Computed values

orthorhombic KCuPuS3 (No. 63) | HSE06 | calculated least direct gap 1.52 eV
trigonal Cs3SrPu2Br9 (No. 164) | r²SCAN+rVV10 | net moment 0.8 μB/atom
hexagonal Ti6RhSb2 (No. 189) | r2SCAN | mean Bader basin volume (Ti) 12.7 Å³ | mean Bader basin volume (Rh) 26.2 Å³ | mean Bader basin volume (Sb) 29.2 Å³
orthorhombic Ti3PdZn2 (No. 47) | r2SCAN | mean Bader basin volume (Ti) 11.7 Å³ | mean Bader basin volume (Pd) 21.1 Å³ | mean Bader basin volume (Zn) 18.0 Å³